DFT results

r2SCAN+rVV10 run on bare Ru(0001), reaction [C5H7O2]* + MoCl5 → Cl* + [C5H7O2]MoCl4* at a full inhibitor layer of acetylacetone (enol) (bound by Hacac → C5H7O2* + ½ H2; 2.5 per nm²), 1.57 nm² cell (remark: not checked against measurements; from a constrained structure, not a true saddle; the top may be a constrained point on the way into the layer) finished: transition-state energy (relative to the separated reactants) = -1.59 eV
HSE06 at r2SCAN's lattice run on wurtzite GaN in P63mc, Fe on Ga's site next to P on N's site, charge +1, C3v symmetry, local vibrational mode: the 2nd highest of 2, 2-fold degenerate, in a phonon gap (remark: its lab check passed, but had no case like this) finished: harmonic wavenumber = 423 cm-1
CCSD(T)//ωB97X-D3(BJ) run on electron-impact cracking of SnFBr gas to SnBr⁺ + F + 2e⁻ (remark: not checked against measurements) finished: thermochemical threshold energy at 0 K = 12.15 eV
scalar-relativistic CCSD(T) run on isolated neutral Ba–Hg atom pair, zero of energy at infinitely separated atoms, lowest electronic state obtained (remark: not checked against measurements) finished: interaction energy (1.8 Å apart) = 17.23 eV, interaction energy (2 Å apart) = 9.289 eV, interaction energy (2.2 Å apart) = 5.296 eV, interaction energy (2.4 Å apart) = 3.039 eV, interaction energy (2.6 Å apart) = 1.828 eV, interaction energy (2.8 Å apart) = 1.077 eV
ωB97X-D3(BJ) run on gaseous WCl3Br2⁻, triplet, anion of: dibromotrichlorotungsten finished: W-Cl distance (center to ligand) = 2.278 Å, W-Br distance (center to ligand) = 2.532 Å, Br-W-Br angle = 180 degrees, Br-W-Cl angle = 90 degrees, Cl-W-Cl angle = 120 degrees
HSE06 on r2SCAN+rVV10 geometries run on antipolar o-Hf0.5Zr0.5O2 (Pbca) with 6.25% La cation substitution compensated by 1.56% vacancies on the O sublattice, lattice-matched to the polar phase's (111) plane under 0% biaxial strain, own minimum-energy orientation, cation disorder from a single Hf15Zr15La2O63 SQS (remark: not checked against measurements) finished: calculated band gap (counting any defect levels) = 5.15 eV
HSE06 on r2SCAN+rVV10 geometries run on m-ZrO2 (010) slab in vacuum (P21/c, 6 cation layers), each face with 1 O exchanged for NH per 27 Å² (remark: not checked against measurements) finished: surface energy (mean of both faces, relative to the crystal and free NH3 and H2O at 0 K) = 1.98 J/m², energy relative to the bulk monoclinic (P21/c) phase and free NH3 and H2O at 0 K = 552.2 meV per cation, energy change from the bare film (per O replaced by NH, taking up NH3 and giving off H2O, negative if favorable) = 1.145 eV
ωB97M-V//ωB97X-D3(BJ) run on gas-phase abstraction from ReF6 by atomic hydrogen to form ReF5 and HF (remark: this method missed its lab check on transition metals' reaction enthalpies; strong spin-orbit coupling is left out) finished: reaction enthalpy at 298 K = -199.5 kJ/mol, Gibbs energy of reaction at 100 °C and 1 bar = -217.8 kJ/mol, Gibbs energy of reaction at 200 °C and 1 bar = -222.6 kJ/mol, Gibbs energy of reaction at 300 °C and 1 bar = -227.1 kJ/mol, Gibbs energy of reaction at 400 °C and 1 bar = -231.4 kJ/mol